DFT results

Compound; Case; Functional; Remark; ⁶⁷Zn NQCC (C_Q) [MHz]
amorphous InGaZnO4 quenched at 3 K/ps; "Zn atom (bonded to 4 O; to 5 O without the defect; 2.55 Å from the defect) at an O vacancy holding two H (charge +2; as one H on metal and a hydroxyl; the missing O was bonded to 3 In and 1 Zn; nearest metals In at 2.1 Å, In at 2.1 Å, In at 2.6 Å, Zn at 2.7 Å and Ga at 3.2 Å)"; HSE06 on r2SCAN geometries; "such values missed their lab check; a learned potential made the glass"; 26.4